{"formula": "YBiO3", "sg": "Pnma", "xc": "DFT-r2SCAN", "per-axis rms displacement of Y atoms from equilibrium at 298 K [Å]": 0.071, "per-axis rms displacement of Bi atoms from equilibrium at 298 K [Å]": 0.080, "per-axis rms displacement of O atoms from equilibrium at 298 K [Å]": 0.095}
{"formula": "iron trialuminide", "sg": "P4_2/mnm", "xc": "DFT-r2SCAN", "per-axis rms displacement of Fe atoms from equilibrium at 298 K [Å]": 0.057, "per-axis rms displacement of Al atoms from equilibrium at 298 K [Å]": 0.082}
{"formula": "plutonium(IV) selenite", "sg": "P2_1/c", "xc": "DFT-r2SCAN", "per-axis rms displacement of Pu atoms from equilibrium at 298 K [Å]": 0.083, "per-axis rms displacement of Se atoms from equilibrium at 298 K [Å]": 0.091, "per-axis rms displacement of O atoms from equilibrium at 298 K [Å]": 0.121}
{"formula": "spinel CdFe2O4", "sg": "Fd-3m", "xc": "r2SCAN+U", "per-axis rms displacement of Cd atoms from equilibrium at 298 K [Å]": 0.081, "per-axis rms displacement of Fe atoms from equilibrium at 298 K [Å]": 0.074, "per-axis rms displacement of O atoms from equilibrium at 298 K [Å]": 0.079}
{"formula": "CaB2S4", "sg": "Pbcn", "xc": "DFT-r2SCAN", "per-axis rms displacement of Ca atoms from equilibrium at 298 K [Å]": 0.149, "per-axis rms displacement of B atoms from equilibrium at 298 K [Å]": 0.120, "per-axis rms displacement of S atoms from equilibrium at 298 K [Å]": 0.136}
{"formula": "SrCuBi", "sg": "P6_3/mmc", "xc": "r2SCAN+rVV10", "per-axis rms displacement of Sr atoms from equilibrium at 298 K [Å]": 0.105, "per-axis rms displacement of Cu atoms from equilibrium at 298 K [Å]": 0.120, "per-axis rms displacement of Bi atoms from equilibrium at 298 K [Å]": 0.097}
{"formula": "Bi2Te", "sg": "P-3m1", "xc": "r2SCAN+rVV10", "per-axis rms displacement of Bi atoms from equilibrium at 298 K [Å]": 0.126, "per-axis rms displacement of Te atoms from equilibrium at 298 K [Å]": 0.118}
{"formula": "sodium dimolybdate", "sg": "Cmce", "xc": "DFT-r2SCAN", "per-axis rms displacement of Na atoms from equilibrium at 298 K [Å]": 0.128, "per-axis rms displacement of Mo atoms from equilibrium at 298 K [Å]": 0.090, "per-axis rms displacement of O atoms from equilibrium at 298 K [Å]": 0.119}